DFT results

We ran DFT (r2SCAN) on boundary diffusion of Cl along the Σ13 (431)[-111] symmetric tilt GB in body-centered cubic Mo (remark: this method missed its lab check) and found that its segregation energy referenced to the solute's lowest-energy site in bulk Mo (negative values favor segregation) is -1.74 eV.